First-principles data

Eu$_{3}$NpO$_{7}$ (P$\bar{1}$)
functional: r²SCAN
ΔH$_{f}$: -3.3 eV atom⁻¹

Na$_{2}$NiInO$_{4}$ (P2/m)
functional: r²SCAN+U
ΔH$_{f}$: -1.6 eV atom⁻¹

CsKCeF$_{6}$ (P$\bar{3}$1c)
functional: r²SCAN
ΔH$_{f}$: -3.6 eV atom⁻¹

SrCa$_{2}$CdBr$_{8}$ (P2/m)
functional: r²SCAN+rVV10
ΔH$_{f}$: -2.0 eV atom⁻¹

TaPt$_{2}$Se$_{3}$ (P2$_{1}$/m)
functional: r²SCAN+rVV10
ΔH$_{f}$: -0.5 eV atom⁻¹

Cr$_{4}$ZnGaN$_{2}$ (P$\bar{6}$m2)
functional: r²SCAN
ΔH$_{f}$: -0.4 eV atom⁻¹

BiMg$_{2}$IrO$_{8}$ (Cmmm)
functional: r²SCAN
ΔH$_{f}$: -1.5 eV atom⁻¹

CoTiWO$_{6}$ (P$\bar{3}$1c)
functional: r²SCAN+U
ΔH$_{f}$: -2.3 eV atom⁻¹

BaAgCu2F8 (I-4)
functional: r²SCAN
ΔH$_{f}$: -2.2 eV atom⁻¹

Sr2Pd2Pt (Immm)
functional: r²SCAN
ΔH$_{f}$: -0.7 eV atom⁻¹

Fr$_{2}$TlGaCl$_{6}$ (Fm$\bar{3}$m)
functional: r²SCAN+rVV10
ΔH$_{f}$: -1.8 eV atom⁻¹

Cs$_{2}$PbPoSe (P2$_{1}$/m)
functional: r²SCAN+rVV10
ΔH$_{f}$: -1.0 eV atom⁻¹

Sr$_{2}$Ir$_{3}$PdAs$_{4}$ (P$\bar{4}$m2)
functional: r²SCAN
ΔH$_{f}$: -0.7 eV atom⁻¹

Cs$_{3}$Sb$_{2}$(NO$_{3}$)$_{3}$F$_{6}$ (C2/c)
functional: r²SCAN
ΔH$_{f}$: -1.6 eV atom⁻¹

Li$_{2}$Sr$_{3}$Si$_{2}$ (Pbcm)
functional: r²SCAN
ΔH$_{f}$: -0.4 eV atom⁻¹

Ba$_{4}$PdPt (C2/c)
functional: r²SCAN+rVV10
ΔH$_{f}$: -0.5 eV atom⁻¹

K2CoCl2F4 (C2/m)
functional: r²SCAN+U
ΔH$_{f}$: -2.1 eV atom⁻¹

LaPt$_{5}$Sb (R$\bar{3}$)
functional: r²SCAN
ΔH$_{f}$: -0.8 eV atom⁻¹

CsRbSrI4 (I4mm)
functional: r²SCAN+rVV10
ΔH$_{f}$: -1.8 eV atom⁻¹

gadolinium(II) iodide (R3m)
functional: r²SCAN+rVV10
ΔH$_{f}$: -1.5 eV atom⁻¹

Mn3C (P6322)
functional: r²SCAN
ΔH$_{f}$: 0.0 eV atom⁻¹
experimental value: Mn3C (Pnma): formation enthalpy = -3.6 kcal/mol (298 K)

MgPtAu (Cmcm)
functional: r²SCAN
ΔH$_{f}$: -0.6 eV atom⁻¹

CoNi4Cu5 (C2/m)
functional: r²SCAN
ΔH$_{f}$: 0.1 eV atom⁻¹

Y$_{2}$Ag$_{2}$Al (Immm)
functional: r²SCAN
ΔH$_{f}$: -0.4 eV atom⁻¹

NaEuCoH$_{6}$ (F$\bar{4}$3m)
functional: r²SCAN
ΔH$_{f}$: -0.5 eV atom⁻¹

CeNd$_{2}$PmN$_{4}$ (P2/m)
functional: r²SCAN
ΔH$_{f}$: -1.7 eV atom⁻¹

La$_{2}$MgIr$_{2}$ (P4/mbm)
functional: r²SCAN
ΔH$_{f}$: -0.6 eV atom⁻¹

Cs3KAu4 (Pmmm)
functional: r²SCAN
ΔH$_{f}$: -0.3 eV atom⁻¹

MnAuO$_{3}$ (P2$_{1}$/m)
functional: r²SCAN+U
ΔH$_{f}$: -1.1 eV atom⁻¹

Sc$_{2}$CoP (Amm2)
functional: r²SCAN
ΔH$_{f}$: -1.0 eV atom⁻¹

K$_{2}$Fe$_{3}$(P$_{2}$O$_{7}$)$_{2}$·2H$_{2}$O (P2$_{1}$/c)
functional: r²SCAN+U
ΔH$_{f}$: -2.1 eV atom⁻¹

CdPaCl$_{6}$ (R$\bar{3}$)
functional: r²SCAN+rVV10
ΔH$_{f}$: -1.9 eV atom⁻¹